First-principles data

[HSE06] ordered VS0.5Se1.5 [Pmn21, No. 31], (001)-plane biaxial strain: -1.5%: net magnetic moment μ = 0.38 Bohr magnetons per atom
[r2SCAN] orthorhombic SrCuO2, -2% [010] uniaxial strain: net magnetic moment μ = 0.25 Bohr magnetons per atom